First-principles data

When Sn3Zr2SSe9 (P3m1) is calculated with PET-OMat-S+D3(BJ) (machine-learned potential) (remark: without LO-TO splitting), the highest phonon wavenumber at q = 0 (without LO–TO splitting) is 311 cm^-1. We ran DFT (PBEsol) on ordered Mg0.5Zn0.5O (C2/m, monoclinic) (remark: without LO-TO splitting) and found that its highest phonon wavenumber at q = 0 (without LO–TO splitting) is 560 cm^-1. We ran DFT (PBEsol) on FePt2Ag (P4/mmm) (remark: without LO-TO splitting) and found that its highest phonon wavenumber at q = 0 (without LO–TO splitting) is 262 cm^-1. When C10H4Br4N2 (Cc) is calculated with rVV10 (remark: without LO-TO splitting), the highest phonon wavenumber at q = 0 (without LO–TO splitting) is 3127 cm^-1. When HgCd2SSe2 (Cm, monoclinic) is calculated with DFT (PBEsol) (remark: without LO-TO splitting), the highest phonon wavenumber at q = 0 (without LO–TO splitting) is 263 cm^-1. When the Ta-W-Nb compound Ta2W3Nb2 (R-3m, rhombohedral) is calculated with HSE06 hybrid DFT (remark: without LO-TO splitting), the highest phonon wavenumber at q = 0 (without LO–TO splitting) is 238 cm^-1. We ran PET-OMAD-S (machine-learned potential) on ordered In0.5Al0.5P0.25Sb0.75 (R3m, rhombohedral) (remark: without LO-TO splitting) and found that its highest phonon wavenumber at q = 0 (without LO–TO splitting) is 410 cm^-1. When C4H12F4O2Te2Sn2 (P-1, triclinic) is calculated with SevenNet-0+D3(BJ) (machine-learned potential) (remark: without LO-TO splitting), the highest phonon wavenumber at q = 0 (without LO–TO splitting) is 3120 cm^-1. We ran PET-OMat-S (machine-learned potential) on the Mg-La-Al compound Mg4LaAl3 (P4/mmm, tetragonal) (remark: without LO-TO splitting) and found that its highest phonon wavenumber at q = 0 (without LO–TO splitting) is 390 cm^-1. When C18H8B2N4O4 (P-1, triclinic) is calculated with CHGNet 0.3.0+D3(BJ) (machine-learned potential) (remark: without LO-TO splitting), the highest phonon wavenumber at q = 0 (without LO–TO splitting) is 3337 cm^-1. We ran DFT (PBEsol) on Cd4SeSTe2 (Aem2) (remark: without LO-TO splitting) and found that its highest phonon wavenumber at q = 0 (without LO–TO splitting) is 262 cm^-1. We ran PET-MAD-S 1.6 (machine-learned potential) on the Ti-Ir-Rh-Al compound TiIrRhAl (I-4m2, tetragonal) (remark: without LO-TO splitting) and found that its highest phonon wavenumber at q = 0 (without LO–TO splitting) is 324 cm^-1. When PbSrAsSbO6 (F-43m, cubic) is calculated with DFT (PBEsol) (remark: without LO-TO splitting), the highest phonon wavenumber at q = 0 (without LO–TO splitting) is 571 cm^-1. When In4AlNSb4 (R3m) is calculated with PET-OMAD-S (machine-learned potential) (remark: without LO-TO splitting), the highest phonon wavenumber at q = 0 (without LO–TO splitting) is 698 cm^-1. When the manganese molybdenum iron arsenide MnMoFe2As4 (Pm, monoclinic) is calculated with PET-OMat-S (machine-learned potential) (remark: without LO-TO splitting), the highest phonon wavenumber at q = 0 (without LO–TO splitting) is 291 cm^-1. When the mercury bismuth phosphide HgBiP (R3m, rhombohedral) is calculated with HSE06 hybrid DFT (remark: doubtful: it relaxed to a cell whose proportions differ from the given one's by over 8%; without LO-TO splitting), the highest phonon wavenumber at q = 0 (without LO–TO splitting) is 315 cm^-1.